Computed values

compound & space group & functional & remark & result \\
\hline
NiNa$_{6}$O$_{4}$ & No. 9 & r2SCAN+U & the magnetic order is undecided & maximum local moment m$_{max}$ 1.60 Bohr magnetons; saturation magnetization 0.16 T; energetic preference for ferromagnetism over the lowest-lying alternative ordering 0.0 meV per magnetic atom \\
Nb$_{11}$FeO$_{12}$ & No. 139 & r2SCAN+U & - & maximum local moment m$_{max}$ 3.21 Bohr magnetons; saturation magnetization 0.00 T; magnitude of the spin polarisation P at the Fermi energy 0.00 %; energetic preference for ferromagnetism over the lowest-lying alternative ordering -34 meV per magnetic atom \\
CoFe$_{3}$Ge$_{4}$ & No. 146 & DFT (r2SCAN) & - & maximum local moment m$_{max}$ 2.11 Bohr magnetons; saturation magnetization 0.00 T; magnitude of the spin polarisation P at the Fermi energy 0.00 %; energetic preference for ferromagnetism over the lowest-lying alternative ordering -6 meV per magnetic atom \\
MnLa$_{2}$BaTeS$_{4}$ & No. 140 & DFT (r2SCAN) & - & maximum local moment m$_{max}$ 4.06 Bohr magnetons; saturation magnetization 0.00 T; energetic preference for ferromagnetism over the lowest-lying alternative ordering -21 meV per magnetic atom \\